Simulation summary

[DFT (PBEsol)] α-Li2O, neutral Li vacancy (V_{Li}), 48-atom cell: mean outward shift of the defect site's first shell of neighbours = 0.134 Å, largest shift of a host atom = 0.192 Å
[DFT (PBEsol)] TiSiC2 in P63mc, No. 186, neutral C vacancy (V_{C}) (next to 3 Si and 1 Ti), 32-atom cell: mean outward shift of the defect site's first shell of neighbours = -0.051 Å, largest shift of a host atom = 0.306 Å
[DFT (PBEsol)] Ba2HfZrO6 in P4/mmm, No. 123, neutral O vacancy (V_{O}) (next to 2 Hf), 30-atom cell: mean outward shift of the defect site's first shell of neighbours = 0.014 Å, largest shift of a host atom = 0.068 Å
[r2SCAN meta-GGA] AlB2-type VB2, neutral B vacancy (Vac_{B}), 24-atom cell: mean outward shift of the defect site's first shell of neighbours = -0.044 Å, largest shift of a host atom = 0.044 Å
[DFT (PBE)] rutile SnO2 in P42/mnm, neutral O vacancy, 24-atom cell: mean outward shift of the defect site's first shell of neighbours = -0.045 Å, largest shift of a host atom = 0.075 Å
[DFT (PBE)] fluorite-type NiSi2, neutral Ni vacancy (V_{Ni}), 24-atom cell: mean outward shift of the defect site's first shell of neighbours = -0.084 Å, largest shift of a host atom = 0.158 Å
[DFT (PBE)] LuBi2O4Cl in P4/mmm, No. 123, neutral Bi vacancy (V_{Bi}), 32-atom cell: mean outward shift of the defect site's first shell of neighbours = 0.275 Å, largest shift of a host atom = 0.287 Å
[DFT (PBE)] CdZn5O6 in Pmm2, neutral O vacancy (site 1 of 4), 24-atom cell: mean outward shift of the defect site's first shell of neighbours = -0.150 Å, largest shift of a host atom = 0.441 Å
[DFT (PBEsol)] β-Ge3N4, neutral N vacancy (V_{N}) (site 1 of 2), 28-atom cell: mean outward shift of the defect site's first shell of neighbours = -0.095 Å, largest shift of a host atom = 0.118 Å
[r2SCAN meta-GGA] Lu2TaNbO8 in P2, No. 3, neutral Lu vacancy (V_{Lu}) (site 2 of 2), 24-atom cell: mean outward shift of the defect site's first shell of neighbours = 0.156 Å, largest shift of a host atom = 0.299 Å
[DFT (PBEsol)] CoNiSi4 in Pmmn, No. 59, neutral Ni vacancy (V_{Ni}), 24-atom cell: mean outward shift of the defect site's first shell of neighbours = -0.102 Å, largest shift of a host atom = 0.134 Å
[DFT (PBE)] WMoSi2 in P-6m2, neutral Mo-on-W antisite, 36-atom cell: mean outward shift of the defect site's first shell of neighbours = -0.008 Å, largest shift of a host atom = 0.009 Å
[r2SCAN meta-GGA] ordered Hf0.5Zr0.5O2 in I41/a, No. 88, neutral O vacancy (V_{O}), 24-atom cell: mean outward shift of the defect site's first shell of neighbours = -0.052 Å, largest shift of a host atom = 0.188 Å
[DFT (PBEsol)] CdGa2GeN4 in I-4, No. 82, neutral antisite Ga on the Ge sublattice (Ga_{Ge}), 32-atom cell: mean outward shift of the defect site's first shell of neighbours = 0.058 Å, largest shift of a host atom = 0.058 Å
[DFT-LDA] ordered Mg0.75Zn0.25O in R-3m, No. 166, neutral Mg vacancy (V_{Mg}) (site 1 of 2), 32-atom cell: mean outward shift of the defect site's first shell of neighbours = 0.109 Å, largest shift of a host atom = 0.109 Å
[DFT (PBEsol)] ZrCuSiAs in P4/nmm, No. 129, neutral Cu vacancy (V_{Cu}), 32-atom cell: mean outward shift of the defect site's first shell of neighbours = -0.047 Å, largest shift of a host atom = 0.077 Å